Calculated properties

crystal; space group; method; remark; magnetization M [μB per atom]
erbium iridium boride (ErIr3B2); No. 191; PBE; 4f moments left out; 0.00
CsAlI4 (cesium tetraiodoaluminate); No. 11; r2SCAN+rVV10; -; 0.00